Computed values

[RPBE//r2SCAN+rVV10] α-cristobalite SiO2(101) with 4.9 single silanols per nm², etch step (*O)2SnF2 + HCl(g) → (*O)SnClF2 + *OH (HCl breaking the Sn-O back bond; once the site has reacted with 1 HF; Sn in place of the reacting Si atom; the site also has a dative bond to *OH), 1.63 nm² cell (remark: not checked against measurements): reaction energy from separated reactants to product at the most favorable site found = -0.79 eV
[r2SCAN+rVV10//rev-vdW-DF2] the reaction SiH2Cl2* → SiHCl2* + H* on Si-terminated CoSi2(111) precovered with 5.4 SiCl per nm², 1.12 nm² cell (remark: not checked against measurements): ΔE_rxn (species adsorbed separately) = -0.48 eV
[rev-vdW-DF2] reaction Ir(EtCp)(chd)* + H* → Ir(chd)* + EtCpH* on Ir(111), EtCpH: 1-ethylcyclopentadiene, chd: 1,3-cyclohexadiene (remark: this method puts whole depositions too far uphill): ΔE_rxn (species adsorbed separately) = -2.50 eV
[RPBE//r2SCAN+rVV10] H-precovered 4H-SiC(0001) surface with bilayer steps, bare only where the reaction needs open sites, reaction SiH2(g) → SiH2* (addition to dangling bonds; the Si atom bridges the two sites) at two neighbouring atoms of a step's edge (bare C and bare C), lateral cell area of 2.62 nm² (remark: not checked against measurements; a structure isn't fully relaxed): reaction energy ΔE, separated reactants → product = -3.54 eV
[r2SCAN+rVV10//rev-vdW-DF2] elementary step TaCl5* + AlH3* → AlH3Cl* + TaCl4* on Al-terminated Al3Ta(110) (remark: this method puts whole depositions too far uphill; the program warned about an electronic state): ΔE_rxn (species adsorbed separately) = -0.85 eV
[r2SCAN+rVV10] W native oxide, modeled as a-WO3 with 4.1 OH/nm², reaction O-[C3H9Si]* + HfCl4 → O-HfCl3* + [C3H9Si]Cl at a full inhibitor layer of (dimethylamino)trimethylsilane (bound by SiMe3(NMe2) + H* → SiC3H9* + C2H7N; 2.7 per nm²), slab cell with a surface area of 1.46 nm² (remark: not checked against measurements; one patch of a glass that a learned potential made): energy change of reaction from isolated reactants to adsorbed products = 0.72 eV, energy of the separated products relative to the separated reactants = 0.10 eV
[optB88-vdW//r2SCAN+rVV10] bare cubic TaN(100), distorted, reaction BuPO3H2 → O2P(OH)Bu* + H* (by O-H scission, on the surface's metal atoms; BuPO3H2 = butylphosphonic acid), slab cell with a surface area of 1.54 nm² (remark: not checked against measurements; a structure isn't fully relaxed; its electronic state is in doubt; the ideal slab's distortion is peculiar to this cell): energy change of reaction from isolated reactants to adsorbed products = -4.37 eV
[RPBE//rev-vdW-DF2] reaction RhH(PF3)3(a) → Rh(PF3)3(a) + H(a) on RhSi(011) in the MnP structure with Si termination (axes b < a < c) (remark: this method puts whole depositions too far uphill): ΔE_rxn (species adsorbed separately) = -0.42 eV
[r2SCAN+rVV10//rev-vdW-DF2] reaction N2H4* + O* → NH2NH* + OH* on Ru(0001) precovered with 9.8 O per nm², lateral cell area: 1.02 nm² (remark: not checked against measurements): ΔE_rxn (species adsorbed separately) = -0.24 eV
[optB88-vdW//rev-vdW-DF2] reaction CH4* → CH3* + H* on Al-terminated RuAl(100) precovered with 7.4 CH3 per nm², lateral cell area: 1.07 nm² (remark: not checked against measurements; the layer rearranges into a higher form than its reference, and a lower one may exist): ΔE_rxn (species adsorbed separately) = 0.75 eV
[optB88-vdW//rev-vdW-DF2] the reaction Rh(cod)* + O* → Rh* + cyclo[CH(O)CH2CH2CHCHCH2CH2CH]* on Rh(111), cod: 1,5-cyclooctadiene (remark: this method puts whole depositions too far uphill): ΔE_rxn (species adsorbed separately) = 1.55 eV
[optB88-vdW//rev-vdW-DF2] CH2CHC* dissociation into CH2* and CHC* on the Co/Si-terminated CoSi(100) surface (remark: not checked against measurements): ΔE_rxn (species adsorbed separately) = 0.83 eV
[optB88-vdW//rev-vdW-DF2] MoCl2* + H* → MoCl* + HCl* on Mo(110) (remark: this method puts whole depositions too far uphill): ΔE_rxn (species adsorbed separately) = 2.53 eV
[optB88-vdW//rev-vdW-DF2] the reaction BHOC(CH3)(CHC(CH3)(O))* → acac* + BH* on Cu(111), acac: acetylacetonate (remark: not checked against measurements): ΔE_rxn (species adsorbed separately) = 0.77 eV
[rev-vdW-DF2//r2SCAN+rVV10] H-terminated Si(110) except at the reaction site, reaction Br* + H* → HBr(g) (recombinative desorption) at two top atoms that surface each other across a trough (Ge-Br and Ge-H), lateral cell area of 1.25 nm² (remark: not checked against measurements): overall reaction energy, products separated = 2.45 eV
[RPBE//rev-vdW-DF2] reaction NH* + O* → OH* + N* on Mo/N-terminated β-Mo2N(001) (remark: not checked against measurements): ΔE_rxn (species adsorbed separately) = 0.23 eV
[rev-vdW-DF2] the reaction Ni(iPr-amd)2* → Ni(CH3CH(CH2)NC(CH3)NCH(CH3)CH3)(iPr-amd)* + H* on Al/Ni-terminated NiAl(110), iPr-amd: N,N'-diisopropylacetamidinate (remark: this method puts whole depositions too far uphill): ΔE_rxn (species adsorbed separately) = -0.84 eV
[r2SCAN+rVV10//rev-vdW-DF2] C2H5* + O* → CH3CH* + OH* on Co(0001) (remark: not checked against measurements): ΔE_rxn (species adsorbed separately) = 0.25 eV
[RPBE//rev-vdW-DF2] the reaction C2H6* → 2 CH3* on Si-terminated ZrSi2(021) (axes c < a < b) (remark: not checked against measurements): ΔE_rxn (species adsorbed separately) = -0.78 eV
[rev-vdW-DF2] CNH* → NH* + C* on Si-terminated IrSi(011) (b < a < c setting) (remark: not checked against measurements): ΔE_rxn (species adsorbed separately) = 1.74 eV
[r2SCAN+rVV10] non-crystalline HfO2 with 6.7 surface OH groups per square nanometer, reaction C4H7O2* + H* → C3H8 + CO2* at a full inhibitor layer of butanoic acid (bound by nPrCOOH + OH* → C4H7O2* + H2O; 5.0 per nm²), slab cell with a surface area of 1.19 nm² (remark: this method missed its lab check on layers' densities and losses; a product that is written as adsorbed lies loose; one patch of a glass that a learned potential made; other bonds change too): heat of reaction at the DFT energy level (ΔE), to adsorbed products = 1.39 eV, reaction energy after desorption of the gaseous product = 1.84 eV, energy required to desorb the gaseous product = 0.45 eV
[optB88-vdW//rev-vdW-DF2] Si(CH3)2(OH)* → Si(CH3)2* + OH* on W(110) (remark: not checked against measurements): ΔE_rxn (species adsorbed separately) = -0.06 eV
[r2SCAN+rVV10] amorphous Si3N4 with 4.3×10¹⁴ cm⁻² NH2 and 4.3×10¹⁴ cm⁻² NH, reaction [C5H7O2]* + Mo(PhEt)2 → [C5H7O2]Mo(PhEt)* + PhEt (Mo(PhEt)2 = bis(ethylbenzene)molybdenum) at a full inhibitor layer of acetylacetone (enol) (bound by Hacac + NH2* → C5H7O2* + NH3; 3.4 per nm²), less one molecule per cell,, slab cell with a surface area of 1.16 nm² (remark: not checked against measurements; its edge-sharing tetrahedra may be unusually reactive; one patch of a glass that a learned potential made; the slab has a lower form): energy of the separated products relative to the separated reactants = 0.37 eV
[optB88-vdW//rev-vdW-DF2] the reaction Al(CH3)3* → Al(CH3)2* + CH3* on Al-terminated θ-CuAl2(001) precovered with 2.2 acac per nm², 1.83 nm² cell, acac: acetylacetonate (remark: this method puts whole depositions too far uphill; the surface itself rearranges; the layer rearranges into a higher form than its reference, and a lower one may exist; the layer has a lower arrangement that the search missed): ΔE_rxn (species adsorbed separately) = -0.69 eV
[optB88-vdW//rev-vdW-DF2] loss of the N(CH3)2 ligand from adsorbed Al(N(CH3)2)(Cp) to form surface-bound Al(Cp) and N(CH3)2 species on Al/Sc-terminated Al3Sc(111) (remark: this method puts whole depositions too far uphill): ΔE_rxn (species adsorbed separately) = 0.33 eV
[r2SCAN+rVV10] non-crystalline Al2O3 with 7.2 surface OH groups per square nanometer, reaction O-H* + Si(nPr)Cl3 → O-Si(nPr)Cl2* + HCl (Si(nPr)Cl3 = trichloro(propyl)silane), slab cell with a surface area of 1.11 nm² (remark: not checked against measurements; one patch of a glass that a learned potential made; other bonds change too; the slab has a lower form): energy change of reaction from isolated reactants to adsorbed products = -1.51 eV, energy of the separated products relative to the separated reactants = -1.03 eV, energy required to desorb the gaseous product = 0.49 eV
[HSE06-D3(BJ)//r2SCAN+rVV10] non-crystalline Ta2O5 with 4.7 surface OH groups per square nanometer, reaction O-H* + Si(nPr)(OMe)3 → O-Si(nPr)(OMe)2* + MeOH (Si(nPr)(OMe)3 = trimethoxy(propyl)silane), slab cell with a surface area of 1.27 nm² (remark: not checked against measurements; one patch of a glass that a learned potential made; other bonds change too; the slab has a lower form): energy change of reaction from isolated reactants to adsorbed products = -2.09 eV, energy of the separated products relative to the separated reactants = -1.31 eV, energy required to desorb the gaseous product = 0.78 eV
[r2SCAN on r2SCAN+rVV10 geometries] amorphous Si2N2O network, reaction Si-N + NH3 → Si-NH2 + H-N of one molecule with one Si-N bond, single typical site: bond length 1.75 Å, Si under attack with 4 N neighbors, departing N with 3 Si neighbors and angles to the bond of 90° and 151° (remark: the same calculation in r2SCAN+rVV10 missed its lab check on reaction energies; a learned potential made the glass): ΔrE relative to the infinitely separated molecule and glass, negative if exoergic = 2.38 eV
[r2SCAN+rVV10] H-terminated Si(110) except at the reaction site, reaction SiH2Cl* + H* → SiH2* + HCl(g) (elimination from an adsorbed fragment; the group's Cl leaves with the other site's H, and its Si atom bonds to that site) at two bonded surface atoms (Si-SiH2Cl and Si-H), lateral cell area of 1.25 nm² (remark: not checked against measurements): overall reaction energy, products separated = 2.48 eV, ΔEr to the adsorbed product state, prior to desorption = 2.28 eV, energy of desorption of the gaseous product = 0.20 eV
[PBE0-D3(BJ) on r2SCAN+rVV10 geometries] amorphous Si46N32C26H28 (SiCN:H, [H] = 21 at.%), reaction Si-H + NH3 → Si-NH2 + H2 of one molecule with one Si-H bond, one 1.49 Å bond chosen for a low-energy saddle point, first coordination shell 1 H + 3 N around the attacked Si and 1 Si around the leaving H (remark: the same calculation in r2SCAN+rVV10 missed its lab check on reaction energies; the glass is a bond-switching model; this glass's gap and easiest reactions may be those of defects): reaction energy E_rxn (w.r.t. the isolated molecule and bare glass, by-product outgassed, negative if downhill) = -0.80 eV
[optB88-vdW//rev-vdW-DF2] AlH3Cl(a) → AlH3(a) + Cl(a) on CoAl(110)-Al/Co (remark: this method puts whole depositions too far uphill): ΔE_rxn (species adsorbed separately) = -0.09 eV
[rev-vdW-DF2] the reaction CNH2* → NH2* + C* on Ni-terminated δ-Ni2Si(100) (axes b < a < c) (remark: not checked against measurements): ΔE_rxn (species adsorbed separately) = -0.02 eV